CaSc2SiO6 (No. 9)
functional: PBEsol
volume per atom: 12 Å^3/atom